First-principles data

- C (Fd-3m), interstitial Fe, charge -2, no free-carrier scattering: PBEsol (partly with r2SCAN force constants) + T-matrix and Boltzmann transport (remark: the same calculation in r2SCAN missed its lab check on dopants that give free carriers; from a small supercell, whose images affect the defect strongly) lattice thermal conductivity (LTC) with 1 × 10^17 defects/cm^3 at T = 300 K 2280 W m⁻¹ K⁻¹, phonon thermal conductivity at 300 K and a defect density of 1 × 10¹⁸ cm⁻³ 2050 W m⁻¹ K⁻¹, phonon contribution to the thermal conductivity at 300 K with 1 × 10¹⁹ defects per cm³ 1210 W m⁻¹ K⁻¹, phonon thermal conductivity at 300 K and a defect density of 1 × 10²⁰ cm⁻³ 414 W m⁻¹ K⁻¹
- 3C-SiC (F4̄3m, No. 216), substitutional nitrogen on the carbon site (N(C)), charge +1, no free-carrier scattering, 1e20 defects/cm³: HSE06 (partly with r2SCAN force constants) + T-matrix and Boltzmann transport (remark: the same calculation in r2SCAN missed its lab check on dopants that give free carriers; the change in the bonds probably reaches beyond the atoms calculated) κ_lat at 300 K with the defects modeled as pure mass disorder 539 W m⁻¹ K⁻¹
- ZnInGaO4 (R3m), As on Ga's site, ordered model, charge +2, no free-carrier scattering, averaged over directions: HSE06 (partly with r2SCAN force constants) + T-matrix and Boltzmann transport (remark: the same calculation in r2SCAN missed its lab check on dopants that give free carriers; the defect's scattering is probably a little low; the real, disordered material conducts heat much less well) lattice thermal conductivity (LTC) with 1 × 10^17 defects/cm^3 at T = 300 K 25.4 W m⁻¹ K⁻¹, phonon thermal conductivity at 300 K and a defect density of 1 × 10¹⁸ cm⁻³ 25.4 W m⁻¹ K⁻¹, phonon contribution to the thermal conductivity at 300 K with 1 × 10¹⁹ defects per cm³ 25.1 W m⁻¹ K⁻¹, phonon thermal conductivity at 300 K and a defect density of 1 × 10²⁰ cm⁻³ 22.7 W m⁻¹ K⁻¹, 300 K lattice thermal conductivity at a defect density of 1E21 cm-3 15.3 W m⁻¹ K⁻¹
- α-Al₂O₃ (R3̄c, No. 167), substitutional selenium on the oxygen site (Se(O)), neutral, 1e20 defects/cm³, averaged over directions: r2SCAN + T-matrix and Boltzmann transport (remark: this method missed its lab check) lattice thermal conductivity at 300 K with a boundary scattering length of 20 nm 10.4 W m⁻¹ K⁻¹, lattice thermal conductivity at 300 K with a boundary scattering length of 100 nm 15.8 W m⁻¹ K⁻¹, lattice thermal conductivity at 300 K with a boundary scattering length of 1000 nm 22.9 W m⁻¹ K⁻¹
- zinc-blende BP, lithium in an interstitial position (Liᵢ), charge +1, no free-carrier scattering: r2SCAN + T-matrix and Boltzmann transport (remark: this method missed its lab check on dopants that give free carriers) lattice thermal conductivity (LTC) with 1 × 10^17 defects/cm^3 at T = 300 K 473 W m⁻¹ K⁻¹, phonon thermal conductivity at 300 K and a defect density of 1 × 10¹⁸ cm⁻³ 471 W m⁻¹ K⁻¹, phonon contribution to the thermal conductivity at 300 K with 1 × 10¹⁹ defects per cm³ 456 W m⁻¹ K⁻¹, phonon thermal conductivity at 300 K and a defect density of 1 × 10²⁰ cm⁻³ 370 W m⁻¹ K⁻¹, 300 K lattice thermal conductivity at a defect density of 1E21 cm-3 201 W m⁻¹ K⁻¹
- wurtzite GaN, substitutional barium on the gallium site (Ba(Ga)), charge -1, no free-carrier scattering, 1e20 defects/cm³, averaged over directions: PBEsol (partly with r2SCAN force constants) + T-matrix and Boltzmann transport (remark: the same calculation in r2SCAN missed its lab check on dopants that give free carriers; from a small supercell, whose images affect the defect strongly) κ_lat at 300 K with the defects modeled as pure mass disorder 139 W m⁻¹ K⁻¹
- diamond cubic Si (Fd-3m), Zr on Si's site, neutral, Zr relaxed off the site, 1e20 defects/cm³: PBEsol (partly with r2SCAN force constants) + T-matrix and Boltzmann transport (remark: the same calculation in r2SCAN missed its lab check; from a small supercell, whose images affect the defect strongly) κ_lat at 300 K with the defects modeled as pure mass disorder 76.0 W m⁻¹ K⁻¹, phonon thermal conductivity at 300 K with defect-induced force-constant changes but no mass difference 64.2 W m⁻¹ K⁻¹
- wurtzite AlN (P63mc), Fe on Al's site, charge +1, 4 unpaired electrons, no free-carrier scattering, 1e20 defects/cm³: r2SCAN + T-matrix and Boltzmann transport (remark: this method missed its lab check on dopants that give free carriers; the defect's scattering is probably a little low; leaves out scattering by the defect's spin or reorientation; sensitive to a small gap between the defect's levels) 300 K lattice thermal conductivity k⊥c 153 W m⁻¹ K⁻¹, phonon thermal conductivity parallel to the c-axis at T = 300 K 151 W m⁻¹ K⁻¹
- beta-Ga₂O₃ (C2/m, No. 12), substitutional arsenic on the oxygen site (As(O)), threefold (two tetrahedral Ga neighbors) O site, charge -1, As relaxed off the site, no free-carrier scattering, 1e20 defects/cm³, axes b < c < a: HSE06 (partly with r2SCAN force constants) + T-matrix and Boltzmann transport (remark: the same calculation in r2SCAN missed its lab check on dopants that give free carriers; the defect's scattering is probably a little low) κL along a at 300 K 9.76 W m⁻¹ K⁻¹, b-axis lattice thermal conductivity κ_lat at 300 K 14.4 W m⁻¹ K⁻¹, lattice thermal conductivity perpendicular to the ab plane at 300 K 12.8 W m⁻¹ K⁻¹
- bixbyite In₂O₃ (Ia3̄, No. 206), substitutional zirconium on the indium site (Zr(In)), C2-symmetric In site, charge +1, no free-carrier scattering: r2SCAN + T-matrix and Boltzmann transport (remark: this method missed its lab check on dopants that give free carriers; the defect's scattering is probably a little low) lattice thermal conductivity (LTC) with 1 × 10^17 defects/cm^3 at T = 300 K 13.4 W m⁻¹ K⁻¹, phonon thermal conductivity at 300 K and a defect density of 1 × 10¹⁸ cm⁻³ 13.4 W m⁻¹ K⁻¹, phonon contribution to the thermal conductivity at 300 K with 1 × 10¹⁹ defects per cm³ 13.4 W m⁻¹ K⁻¹, phonon thermal conductivity at 300 K and a defect density of 1 × 10²⁰ cm⁻³ 13.1 W m⁻¹ K⁻¹, 300 K lattice thermal conductivity at a defect density of 1E21 cm-3 11.3 W m⁻¹ K⁻¹
- diamond-cubic Ge, substitutional copper dopant (Cu(Ge)), charge -3, no free-carrier scattering, 1e20 defects/cm³: HSE06 (partly with r2SCAN force constants) + T-matrix and Boltzmann transport (remark: the same calculation in r2SCAN missed its lab check on dopants that give free carriers; from a small supercell, whose images affect the defect strongly) κ_lat at 300 K with the defects modeled as pure mass disorder 66.1 W m⁻¹ K⁻¹, phonon thermal conductivity at 300 K with defect-induced force-constant changes but no mass difference 40.4 W m⁻¹ K⁻¹
- wurtzite ZnO, substitutional lithium on the zinc site (Li(Zn)), charge -1, no free-carrier scattering, 1e20 defects/cm³, averaged over directions: HSE06 (partly with r2SCAN force constants) + T-matrix and Boltzmann transport (remark: the same calculation in r2SCAN missed its lab check on dopants that give free carriers) κ_lat at 300 K with the defects modeled as pure mass disorder 47.9 W m⁻¹ K⁻¹
- zinc-blende GaAs (F-43m), O on As's site, neutral, 1 unpaired electron, O relaxed off the site, 1e20 defects/cm³: r2SCAN + T-matrix and Boltzmann transport (remark: this method missed its lab check; leaves out scattering by the defect's spin or reorientation) lattice thermal conductivity at 300 K with a boundary scattering length of 20 nm 5.27 W m⁻¹ K⁻¹, lattice thermal conductivity at 300 K with a boundary scattering length of 100 nm 9.41 W m⁻¹ K⁻¹, lattice thermal conductivity at 300 K with a boundary scattering length of 1000 nm 14.6 W m⁻¹ K⁻¹
- β-Si₃N₄ (P6₃/m, No. 176), substitutional magnesium on the silicon site (Mg(Si)), charge -2, no free-carrier scattering, 1e20 defects/cm³, averaged over directions: PBEsol (partly with r2SCAN force constants) + T-matrix and Boltzmann transport (remark: the same calculation in r2SCAN missed its lab check on dopants that give free carriers; this method makes the pure crystal's conductivity far too high) κ_lat at 300 K with the defects modeled as pure mass disorder 162 W m⁻¹ K⁻¹